Computed values

Ag$_2$MgSnTe$_4$ (I$\bar{4}$), mobile electrons | HSE06 with spin–orbit coupling | Seebeck coefficient α for a doping density of 1e+18/cm³ at 300 K -275 μV K⁻¹ | Seebeck coefficient α for a doping density of 1e+19/cm³ at 300 K -154 μV K⁻¹ | Seebeck coefficient α for a doping density of 1e+20/cm³ at 300 K -74 μV K⁻¹ | Seebeck coefficient α for a doping density of 1e+21/cm³ at 300 K -26 μV K⁻¹